{"compound": "a free-standing (001) film of 6 cation layers cut from polar orthorhombic (Pca21) HfO2", "system": "polar axis c, with 1 × (O replaced by 2 F) on each face per 26 Å² cell, faces named by its polarization as cut", "method": "LDA on r²SCAN+rVV10 geometries", "remark": "not checked against measurements; the film left that phase as it relaxed, and what it became depends on the search; rough, as the bare film leaves this phase", "reaction energy relative to the bare film per O replaced by 2 F, consuming HF and releasing H2O (negative if favorable) [eV]": -2.755}
{"compound": "slab model of the orthorhombic Pca21 Hf0.5Zr0.5O2 (001) surface (free-standing, 6 cation layers)", "system": "HF coverage of 1 per 26 Å² on each side, polar axis along [001], Hf and Zr on alternating planes, faces identified by the as-cut polarization", "method": "one-shot HSE06 on r²SCAN+rVV10 orbitals and geometries", "remark": "not checked against measurements; the film left that phase as it relaxed, and what it became depends on the search; rough, as the bare film leaves this phase", "total-energy change on adsorption per HF added to the pristine slab (negative if stabilizing) [eV]": -1.759}
{"compound": "unsupported (0001) nanosheet of 3 cation layers taken from the wurtzite polymorph of AlN (P6_3mc)", "system": "2×2 cell, adsorbates: OH⁻ (positive face) and H⁺ (negative face), coverage 3 per 33 Å² on each face", "method": "r²SCAN+rVV10", "remark": "not checked against measurements; rough, as the bare film leaves this phase", "reaction energy relative to the bare film per pair of charges added to the surfaces, with uptake of H2O (negative if favorable) [eV]": -2.954}
{"compound": "slab model of the orthorhombic Pca21 ZrO2 (100) surface (free-standing, 2 cation layers)", "system": "polar axis [001], F-substituted surfaces, 2 O per 26 Å² on each face exchanged for 2 F apiece", "method": "one-shot HSE06 on r²SCAN+rVV10 orbitals and geometries", "remark": "not checked against measurements; rough, as the bare film leaves this phase", "reaction energy relative to the bare film per O replaced by 2 F, consuming HF and releasing H2O (negative if favorable) [eV]": -1.849}